Computed values

- Tl2ZnFeF6 [Immm, orthorhombic]: r2SCAN+U shifted to the HSE06 gap refractive index at 589 nm for light polarized along a 1.87, b-axis refractive index at 589 nm 1.86, index of refraction along c at a wavelength of 589 nm 1.86
- GdDyS2Br2 [Pmm2, orthorhombic]: r2SCAN+rVV10 shifted to the HSE06 gap refractive index at 589 nm for light polarized along a 2.24, b-axis refractive index at 589 nm 2.29, index of refraction along c at a wavelength of 589 nm 2.13
- PbTiSiO5 [C2/c, monoclinic]: r2SCAN shifted to the HSE06 gap RI at 589 nm (almost normal to the bc plane) 2.20, b-axis refractive index at 589 nm 2.26, refractive index n for 589 nm light polarised at 5° to the c axis 2.36
- MgZnTi2O6 [R3, rhombohedral]: r2SCAN shifted to the HSE06 gap no(589 nm) 2.24, index of refraction along c at a wavelength of 589 nm 2.06
- calcium titanate-type magnesium aluminate: r2SCAN shifted to the HSE06 gap refractive index at 589 nm for light polarized along a 1.74, b-axis refractive index at 589 nm 1.73, index of refraction along c at a wavelength of 589 nm 1.72 [measured: MgAl2O4 (spinel, Fd-3m): refractive index = 1.72 (visible light)]
- CsRbAgBi [Ama2]: r2SCAN+rVV10 shifted to the HSE06 gap refractive index at 589 nm for light polarized along a 4.13, b-axis refractive index at 589 nm 4.65, index of refraction along c at a wavelength of 589 nm 3.49
- (H3O)2H2P2O6 [Pccn, orthorhombic]: r2SCAN+rVV10 shifted to the HSE06 gap refractive index at 589 nm for light polarized along a 1.56, b-axis refractive index at 589 nm 1.57, index of refraction along c at a wavelength of 589 nm 1.56
- Na3Au(S2O3)2·2H2O [P21/c, monoclinic]: r2SCAN shifted to the HSE06 gap RI at 589 nm (almost normal to the bc plane) 1.74, b-axis refractive index at 589 nm 1.81, refractive index n for 589 nm light polarised at 7° to the c axis 1.86
- CoFeAlO4 [P41, tetragonal]: r2SCAN+U shifted to the HSE06 gap no(589 nm) 2.14, index of refraction along c at a wavelength of 589 nm 2.12
- Tl3Fe2Cl9 [P-3m1, trigonal]: r2SCAN+U+rVV10 shifted to the HSE06 gap no(589 nm) 2.31, index of refraction along c at a wavelength of 589 nm 2.28
- YTiTaO6 [P-31c]: r2SCAN shifted to the HSE06 gap no(589 nm) 2.18, index of refraction along c at a wavelength of 589 nm 2.04
- TlTiSbO4 [P21/m, monoclinic]: r2SCAN+rVV10 shifted to the HSE06 gap RI at 589 nm (almost normal to the bc plane) 2.19, b-axis refractive index at 589 nm 2.24, refractive index n for 589 nm light polarised at 7° to the c axis 2.25